Computed values

Crystal; Space group; System; Theory; Remark; Result
aqueous-phase reaction in which peroxyacetic acid oxidizes the Ge-Ge bond of the germanium model cluster GeH(GeH3)F-GeH3; -; 3 additional explicit water molecules, 1 M etchant, stepwise oxidation; PBE0-D3(BJ)/SMD//B3LYP-D4; "this method missed its lab check; ωB97M-V's barriers for Ge and SiGe are far above those from measured etch rates"; "free energy of activation ΔG_act (25 °C, max. rise from reactants or any prior minimum) 105.7 kJ/mol; log10 of the pseudo-first-order Eyring rate constant per bond in s⁻¹ at 25 °C and 1 mol/L etchant -5.7"
Ga0.75Sc0.25N:B (16.7 cat%), layered hexagonal structure with the layers fixed flat; -; cell and ions relaxed to zero stress, single Ga28Sc12B8N48 SQS cell; HSE06 on r2SCAN+rVV10 geometries; this method missed its lab check; calculated bandgap (counting any defect levels) 2.92 eV
Si(100)-2×1 surface saturated with H–Si–Si–OH dimers, all oriented the same way within a row; -; "C atom (in a molecule with no bond to the surface; bonded to 3 H and N; one of 2 alike) of intact adsorbed SiMe3(NMe2), at a coverage of 0.85/nm²"; PBEsol ΔSCF on r2SCAN+rVV10 geometries; its lab check passed, but had no case like this; binding energy E_b of the carbon 1s level with respect to the vacuum level of the surface without adsorbates (calibrated to one measured line) 290.30 eV
Cl-for-O substitution in the amorphous HfO2 layer of an Pt(111)-electrode stack; -; interface 1, 2.1 Å from the electrode's outermost plane, site bonded to 2 Hf and 1 Pt, 9.9×10¹³ /cm²; DFT (r2SCAN); "one site in one model; includes another atom's leaving its site"; "Bader electrons gained by the electrode from the defect 0.41; closest-neighbor bond length of the Cl atom, to Pt 2.32 Å; net Bader charge of the Cl atom -0.57 e"
SiO2 (amorphous, Si-CH3 coverage 4.1 nm⁻²); -; "C atom (in a molecule with no bond to the surface; bonded to 2 H and 2 C; one of 2 alike) of intact adsorbed BuPO3H2, at a coverage of 0.69/nm²"; PBEsol ΔSCF on r2SCAN+rVV10 geometries; "not checked against measurements; one small patch, and a learned potential made the glass"; core-level C 1s binding-energy shift (relative to C bonded to 2 H and 2 C in gaseous BuPO3H2, 1.52 and 1.52 Å from its heavy neighbours) -0.95 eV
bcc W(110) with an ordered adlayer of one H atom per primitive surface cell; -; single primitive cell in the surface plane, no lateral supercell; DFT (r2SCAN); "not checked against measurements; the layer's order was imposed; the layer has no moiré or disorder to scatter from"; proportion of electrons scattered into another band on reflection 0.02
a-InGaZnO4 cooled at a rate of 270 × 10¹² K/s; -; "O atom (bonded to 1 Ga and 3 Zn; 3.88 Å from the defect) at interstitial H (charge +1; as a hydroxyl; nearest metals Zn at 2.4 Å, In at 2.6 Å, Ga at 2.6 Å, In at 2.8 Å and In at 2.9 Å)"; LAK on r2SCAN geometries; "such values missed their lab check; a learned potential made the glass"; ¹⁷O quadrupolar coupling constant C_Q -3.09 MHz
AlI3* on Al/Ni-terminated NiAl(110) precovered with 12.8 Al*/nm²; -; 0.94 nm² surface supercell; rev-vdW-DF2; "this method missed its lab check on clean surfaces; it may split as it lands"; adsorption energy penalty vs. the clean surface (positive = weaker binding) 0.17 eV
NH3/Rh(211); -; -; RPBE//rev-vdW-DF2; the same calculation in rev-vdW-DF2 missed its lab check on binding energies; "G_ads (harmonic), 10 Pa, 200 °C 0.37 eV; G_ads (harmonic), 10 Pa, 300 °C 0.58 eV; G_ads (harmonic), 10 Pa, 400 °C 0.78 eV"
gas-phase ligand-exchange reaction SiH2Cl2 + Al(CH3)3 → SiH2ClCH3 + Al(CH3)2Cl; -; -; ωB97M-V//ωB97X-D3(BJ); -; "Eckart tunneling coefficient of the highest-lying transition state at 100 °C 1; Eckart tunneling coefficient of the highest-lying transition state at 200 °C 1; Eckart tunneling coefficient of the highest-lying transition state at 300 °C 1; Eckart tunneling coefficient of the highest-lying transition state at 400 °C 1"
ferroelectric lithium niobate; R3c, #161; Ru atom occupying a Li lattice site (Ru_Li); r2SCAN with HSE06 band edges; -; "ZPL for capture of a valence-band hole (initial charge state +2) 2.67 eV; relaxation energy for hole capture in charge state +2 0.92 eV; mean phonon energy E_ph for capture of a hole by the +2 charge state 66 meV; lower-bound Huang-Rhys factor for capture of a hole by the defect with charge +2 13.8; crossing-point barrier for nonradiative multiphonon hole capture by the center in charge state +2 0.84 eV; 300 K emission peak width (FWHM) for capture of a VBM hole by the +2 charge state 0.63 eV"
amorphous In-Ga mixed oxide with a molar In-to-Ga ratio of 1:1; -; "O atom (bonded to 3 In and 1 Ga; to 2 In and 1 Ga without the defect; 3.76 Å from the defect) at interstitial H (charge -1; as H on metal; nearest metals Ga at 1.8 Å, In at 2.0 Å, In at 2.7 Å, In at 3.1 Å and In at 3.4 Å)"; DFT (r2SCAN); "not checked against measurements; a learned potential made the glass; usually not the lowest form at this charge; includes a lasting rearrangement of the glass; without the cell's charged background, about 0.2 eV higher per unit of positive charge; with the core hole its sign may differ"; "initial-state chemical shift of the O 1s binding energy from its mean in the defect-free film -0.26 eV; O 1s binding energy shift in the initial-state approximation, relative to the same atom without the defect 0.18 eV"